Calculated properties

MgZn3Se4 in P-43m, sodium atom occupying a zinc lattice site, alloy with an ordered atomic arrangement by HSE06 (remark: a lower state may be missing; a charge may not be stable; a further charge may be stable; not checked against measurements) => q_max (stable charge states) 1 e